Computed values

Formula  System  Theory  Remark  Result
Si–Cl bond rupture by F⁻(aq) in the post-halogen-etch silicon model cluster Si(SiH3)3–Cl  no further explicit waters, etchant at 1 mol/L, direct path with no adduct  ωB97M-V/C-PCM//B3LYP-D4  this method missed its lab check; no saddle was found, so a constrained structure stands in for it; with so few waters the separated reactants lie too high, so the etchant seems too reactive  Gibbs free energy of the transition state (Si–F formation, Si–Cl cleavage) relative to the separated reactants at 25 °C 20.1 kJ mol⁻¹
Si–Si bond rupture on H₂O attack in aqueous medium (silicon represented by the cluster Si(SiH3)2(OH)–SiH3)  no further explicit waters, etchant at 1 mol/L, direct path with no adduct  ωB97M-V/SMD//B3LYP-D4  this method missed its lab check  Gibbs energy of the transition state relative to the separated reactants (Si-O forms, Si-Si breaks and H transfer, 25 °C) 146.4 kJ/mol; G(product complex) − G(separated reactants) at 25 °C -72.3 kJ mol⁻¹